Calculated properties

According to PBEsol on HSE06 geometries, a nearest-neighbor Fe_Ga–In_Ga pair in wurtzite GaN (charge +1, spin 2, about Cs symmetry, nucleus: Ga with 4 N at 1.94 to 1.98 Å, 3.17 Å from the atom with the most spin, mean of 2 alike) (remark: the isotropic part lacks core polarization) has an isotropic hf interaction constant a of ⁶⁹Ga of 13.3 MHz and an anisotropic part (A∥ − a_iso)/2 of the ⁶⁹Ga hyperfine interaction of 1.38 MHz.
According to r²SCAN on HSE06 geometries, Ti_Ga in monoclinic Ga2O3 (charge 0, spin 1/2, on the Ga site with 6 O at a mean 2.00 Å, about Cs symmetry, nucleus: Ga with 4 O at 1.83 to 1.86 Å, 3.45 Å from the atom with the most spin, mean of 2 alike) (remark: rough, as it's sensitive to the k-mesh; the isotropic part lacks core polarization; in a test radical the isotropic part was over 25% off the all-electron value) has an isotropic hf interaction constant a of ⁶⁹Ga of 4.71 MHz and an anisotropic part (A∥ − a_iso)/2 of the ⁶⁹Ga hyperfine interaction of 0.50 MHz.
At the PBEsol on HSE06 geometries level, Pt_Ga in cubic GaAs (charge -2, spin 1/2, about Cs symmetry, nucleus: Ga with 4 As at 2.44 to 2.48 Å, 4.02 Å from the atom with the most spin, mean of 2 alike) (remark: the isotropic part lacks core polarization) shows an isotropic hf interaction constant a of ⁶⁹Ga of 47.7 MHz and an anisotropic part (A∥ − a_iso)/2 of the ⁶⁹Ga hyperfine interaction of 3.09 MHz.
According to PBEsol on HSE06 geometries, a nearest-neighbor V_P–H_i pair in zincblende GaP (charge +1, spin 1/2, about Cs symmetry, nucleus: Ga with 4 P at 2.36 Å, 3.86 Å from the atom with the most spin) (remark: this charge is never the stable one; the isotropic part lacks core polarization) has an isotropic hf interaction constant a of ⁶⁹Ga of 74.5 MHz and an anisotropic part (A∥ − a_iso)/2 of the ⁶⁹Ga hyperfine interaction of 4.45 MHz.